Simulation summary

Ti grain-boundary diffusion in fcc Ir along the Σ5 (310)[001] symmetric tilt boundary / RPBE (remark: the same calculation in r2SCAN missed its lab check) / migration barrier of the pair of substitutional Ti and a vacancy on Ir sites (along [001]): 1.60 eV / migration barrier of the pair of substitutional Ti and a vacancy on Ir sites (along [1-30]): 1.94 eV / migration barrier of the Ti interstitial or interstitialcy (along [001]): 0.92 eV